DFT results

Task: estimate the hybrid DFT (HSE06) result for the (001) surface of MgPd2 (Pnma) (8.1 Å film).
Answer: electron work function 4.0 eV

Task: estimate the PET-MAD-S 1.6+D3(BJ) (machine-learned potential) result for HgS₂SeZn₂ (#156).
Answer: V/N 22 Å³/atom

Q: What does r2SCAN+D3(BJ) give for sulfur on the nitrogen site (SN) (site 3 of 7) in In₂N₇Sc₃Y₂ (#160) (1 in every 21 substituted) (remark: doubtful)?
A: The substitution energy is 0.5 eV.

Task: estimate the DFT (r2SCAN) result for the (0001) surface of Mg6In8Ga (R-3) (12.2 Å film) (remark: doubtful).
Answer: minimum interatomic distance 2.948 Å